| Compound | Space group | Method | Result |
|---|---|---|---|
| Ga2 Rh3 Sc2 | C2/m, #12 | r²SCAN | wavelength of the dip in reflectivity 390 nm; dip reflectivity R_dip 39 % |
| Hg1 P14 Pb1 | Pnma, #62 | HSE | theoretical energy gap 2.04 eV |
| Ca1 Cu6 Sn6 | Immm, #71 | r²SCAN | DOS(EF) (with SOC) 0.30 per eV per atom |
| F1 In1 O3 Ra2 | P4/nmm, #129 | r²SCAN | electron effective mass 0.32 m₀ |